| formula | space group | theory | result |
|---|---|---|---|
| BiCdTe | R-3m | optB86b-vdW | E_f -0.16 eV/atom |
| HfTa2O7 | C2/c | r2SCAN meta-GGA | atomic volume 12.2 A^3/atom |
| Mn2Si3O8 | P-4 | r2SCAN meta-GGA | atomic volume 13.5 A^3/atom |
| In2SiO3 | P-1 | r2SCAN meta-GGA | atomic volume 16.4 A^3/atom |